Calculated properties

GLLB-SC gives ordered Si$_{0.625}$Ge$_{0.375}$ (space group P$\bar{4}$3m) (-1.2% equibiaxial strain in (111)) a directionally averaged hole effective mass (harmonic mean) of 0.189 mₑ.